Computed values

DFT-HSE06 predicts that monoclinic AsCa₃P (space group P2₁/c) has a calculated least direct gap of 1.47 eV and a calculated band gap with spin-orbit coupling of 1.47 eV.

DFT-r2SCAN gives tetragonal Pt₅Sc₄Ti (space group P4/mmm) an interband ε2 (3 eV) of 4.0 and an interband ε2 (5 eV) of 18.

DFT-r2SCAN gives monoclinic C₃Ga₃Hf₄Nb₂ (space group C2/c) a volume of 15.5 Å³/atom.

DFT-r2SCAN predicts that FeNi2InN (space group P4/mmm) has a states at the Fermi level of 0.20 per eV per atom.